First-principles data

Within scalar-relativistic MP2, an isolated system of one neutral calcium atom and one neutral osmium atom (lowest-lying state found, measured from the free-atom dissociation limit) (remark: not checked against measurements; lacks spin-orbit coupling, which matters here; less sure, as one determinant describes the pair poorly) is found to have an E_int at R = 2 Å of -0.109 eV.